Computed values

At the GGA-PBEsol level, ZnLa2 (space group Cmcm, no. 63) (in the unit cell of MgLa2) shows a theoretical bandgap energy of 0.0 eV.
At the evGW0@r2SCAN level, Al2CS (space group I-42d, no. 122) shows a theoretical bandgap energy of 2.7 eV.
According to BEEF-vdW, B1 CrN has a theoretical bandgap energy of 0.0 eV.
At the vdW-DF level, Sc3Ti3Ru2Al4 (space group I4/mmm, no. 139) shows a theoretical bandgap energy of 0.0 eV.
At the HSE06 level, GaAl2As2Sb (space group I-4m2) (+2.25% uniaxial strain along [100], other dimensions held) shows a theoretical bandgap energy of 1.5 eV.
According to PBEsol+SOC, WHfZrO6 (space group P312, no. 149) has a theoretical bandgap energy of 0.0 eV.
At the HSE06 level, CsRb2As (space group Fm-3m) shows a theoretical bandgap energy of 1.2 eV.
At the HSE06 level, YZnGa2Al4 (space group P4/mmm, no. 123) shows a theoretical bandgap energy of 0.0 eV.
At the GGA-PBEsol level, V3CN2 (space group Immm) shows a theoretical bandgap energy of 0.0 eV.
At the CAM-B3LYP level, LiFe2IO6 (space group R3) shows a theoretical bandgap energy of 6.2 eV.
According to LDA, Co2RuSi2 (space group I4/mmm, no. 139) (+1% biaxial strain parallel to (001)) has a theoretical bandgap energy of 0.0 eV.
According to HISS, Ti2NbC (space group C2/m, no. 12) has a theoretical bandgap energy of 0.0 eV.
According to HSE06, AgInSb (space group Ima2, no. 46) has a theoretical bandgap energy of 0.0 eV.
According to r2SCAN0, CdZnGeO4 (space group Pmc2_1, no. 26) has a theoretical bandgap energy of 2.6 eV.
At the HSE06 level, YSc3Cu4 (space group P4/mmm, no. 123) shows a theoretical bandgap energy of 0.0 eV.
According to HSE06, Na2SnF6 (space group P-31m, no. 162) has a theoretical bandgap energy of 7.7 eV.